Computed values

| formula | symmetry | system | functional | result |
|---|---|---|---|---|
| CoNiP6 | C2/m | spin-orbit: if heavy | DFT (r2SCAN) | logarithmic mean energy of the phonons that couple in r2SCAN, with any correction for spin-orbit coupling 33.9 meV; London penetration depth without defects in r2SCAN, with any correction for spin-orbit coupling 92 nm; coherence length without defects in r2SCAN, with any correction for spin-orbit coupling 108 nm; spread of the superconducting gap over the Fermi surface in r2SCAN, with any correction for spin-orbit coupling 61 %; product of λ and the phonons' mean square energy in r2SCAN, with any correction for spin-orbit coupling 719 meV² |
| MnP-type palladium monosilicide | - | spin-orbit: if heavy | DFT (r2SCAN) | logarithmic mean energy of the phonons that couple in r2SCAN, with any correction for spin-orbit coupling 16.9 meV; London penetration depth without defects in r2SCAN, with any correction for spin-orbit coupling 42 nm; coherence length without defects in r2SCAN, with any correction for spin-orbit coupling 6072 nm; product of λ and the phonons' mean square energy in r2SCAN, with any correction for spin-orbit coupling 178 meV² |
| rock-salt ScSe | Fm-3m | spin-orbit: if heavy | DFT (r2SCAN) | logarithmic mean energy of the phonons that couple in r2SCAN, with any correction for spin-orbit coupling 8.0 meV; London penetration depth without defects in r2SCAN, with any correction for spin-orbit coupling 51 nm; coherence length without defects in r2SCAN, with any correction for spin-orbit coupling 31 nm; spread of the superconducting gap over the Fermi surface in r2SCAN, with any correction for spin-orbit coupling 62 % |
| Mo4Zn5Ga5 | No. 65 | spin-orbit: if heavy | DFT (r2SCAN) | logarithmic mean energy of the phonons that couple in r2SCAN, with any correction for spin-orbit coupling 16.6 meV; London penetration depth without defects in r2SCAN, with any correction for spin-orbit coupling 85 nm; coherence length without defects in r2SCAN, with any correction for spin-orbit coupling 240 nm; spread of the superconducting gap over the Fermi surface in r2SCAN, with any correction for spin-orbit coupling 109 %; product of λ and the phonons' mean square energy in r2SCAN, with any correction for spin-orbit coupling 183 meV² |